Computed values

With r2SCAN+rVV10, we obtain for ZnHfN2 (P3m1) a shear modulus of 93 GPa and a Young's modulus of 242 GPa.
With r2SCAN, we obtain for Z phase (CrNNb) a largest atomic moment of 1.33 μB, a magnetisation of 0.00 T, a size of the spin polarisation at Fermi level of 0.00 % and a lead of parallel spins over the best other order of -50 meV per magnetic atom.
With r2SCAN, we obtain for ZrFeP (P-62m) a largest atomic moment of 2.15 μB, a magnetisation of 0.00 T, a size of the spin polarisation at Fermi level of 0.00 % and a lead of parallel spins over the best other order of -88 meV per magnetic atom.
Calculations on the (100) surface of Mg3Ta4O12F2 (C2/c) with r2SCAN yield a surface energy of 1.01 J/m².
With r2SCAN, we obtain for Be<sub>8</sub>O<sub>33</sub>Se<sub>8</sub> (P1, no. 1) a density of 3.23 g/cm³, an energy above competing phases of 49 meV/atom and a cohesive energy of 4.30 eV/atom.
Calculations on AlKO<sub>4</sub>Te (Cmc2<sub>1</sub>, no. 36) with HSE06 yield a calculated band gap of 4.84 eV.
With r2SCAN+rVV10, we obtain for Ac<sub>4</sub>PoTe<sub>5</sub> (Pmc2<sub>1</sub>, no. 26) a shear modulus of 24 GPa and a Young's modulus of 60 GPa.
Calculations on ReTa (Pm-3m, no. 221) with r2SCAN yield a shear modulus of 160 GPa and a Young's modulus of 407 GPa.
With G0W0@r2SCAN, we obtain for orthorhombic perovskite CaO<sub>3</sub>Ti a calculated least direct gap by G0W0 with spin-orbit coupling of 4.25 eV and a calculated excess of the least direct gap over the band gap by G0W0 with spin-orbit coupling of 0.00 eV.
With HSE06, we obtain for O<sub>14</sub>Te<sub>12</sub>Th<sub>13</sub> (P4/nmm, no. 129) a calculated least direct gap of 0.90 eV.
Calculations on a (001)-oriented surface of Cu<sub>3</sub>SiTe<sub>4</sub> (I-42m, no. 121) (slab: large) with r2SCAN yield an adsorption energy of H by r2SCAN of 0.26 eV.
With r2SCAN, we obtain for a (110)-oriented surface of chalcopyrite CaGeN<sub>2</sub> a semilocal ionisation energy of 4.58 eV and a semilocal electron affinity of 1.17 eV.
With the study of a defect (r2SCAN+rVV10, along one configuration coordinate), we obtain for iron-site manganese in FeH<sub>14</sub>Si<sub>15</sub> (P1, no. 1) (remark: relaxed again to a c axis 6% shorter than its try's) a room-temperature width of the acceptor's emission band of 0.48 eV and a defect's Huang-Rhys factor of 10.5.
Calculations on Cs4NiPtAs4 (Amm2) with r2SCAN yield an energy of formation of -0.60 eV per atom.
With HSE06, we obtain for Ba<sub>2</sub>Ca<sub>3</sub>H<sub>12</sub>Rb<sub>2</sub> (R-3, no. 148) a calculated least direct gap of 4.07 eV and a calculated band gap with spin-orbit coupling of 3.97 eV.
With r2SCAN, we obtain for B<sub>2</sub>MnRh (Amm2, no. 38) a density of 7.94 g/cm³, an energy above competing phases of 96 meV/atom, a cohesive energy of 5.62 eV/atom and a states at Fermi level of 0.36 per eV per atom.
With r2SCAN, we obtain for Fe8Co2Si (C2/m) a shear modulus of 82 GPa and a Young's modulus of 214 GPa.
Calculations on MgPt<sub>4</sub>Sn (I4/mmm, no. 139) with PBEsol yield a bulk modulus of 86 GPa.
Calculations on AlCaSc (I4/mmm, no. 139) with r2SCAN (remark: the magnetic order is undecided) yield a largest atomic moment of 0.31 μB, a magnetisation of 0.00 T, a size of the spin polarisation at Fermi level of 0.00 % and a lead of parallel spins over the best other order of 0.0 meV per magnetic atom.
With r2SCAN, we obtain for NaBiSiO5 (P-1) an energy of formation of -1.92 eV per atom.
With r2SCAN, we obtain for FeSiW (Pnma, no. 62) a bulk modulus of 229 GPa.
With r2SCAN, we obtain for AlGeY<sub>2</sub> (P2<sub>1</sub>/m, no. 11) (remark: the magnetic order is undecided) a largest atomic moment of 0.09 μB, a magnetisation of 0.05 T, a size of the spin polarisation at Fermi level of 14 % and a lead of parallel spins over the best other order of 2 meV per magnetic atom.
Calculations on a (012)-oriented surface of IrPb<sub>4</sub>Pt<sub>3</sub> (P2<sub>1</sub>/m, no. 11) with r2SCAN yield a work function of 4.15 eV.
Calculations on a (0001)-oriented surface of Au<sub>2</sub>NZr<sub>2</sub> (R-3m, no. 166) with r2SCAN (remark: on (0001), next to Au) yield a barrier to splitting gaseous H2O in r2SCAN of 1.29 eV, a barrier to splitting adsorbed H2O in r2SCAN of 1.59 eV and a transition-state energy for splitting H2O in r2SCAN of 1.29 eV.